Simulation summary

- (111)-oriented CoSi<sub>2</sub> with a bare surface ending in the atomic planes Si, Co, Si, W atom (in Cl5W; bonded to 5 Cl, and to Co and Si of the surface) of reacted WCl6 (split into Cl5W (on Co and Si) and Cl (on Si)), coverage = 0.91/nm2: PBEsol ΔSCF on r²SCAN+rVV10 geometries (remark: not checked against measurements; other products may be lower; less sure for a transition metal in a compound) XPS chemical shift of W 4f7/2 vs. W bonded to 6 Cl in WCl<sub>6</sub>(g) (adsorbate-free surface work function added) -5.05 eV
- α-quartz GeO<sub>2</sub>, H<sub>i</sub>, N↑ − N↓ equivalent to 0 μB at q = +1 and 1 μB at q = 0: DD-r²SCAN (remark: one charge is never the lowest (negative U)) transition level ε(+1/0) measured from the VBM 6.51 eV, transition level ε(+1/0) measured down from the CBM 1.31 eV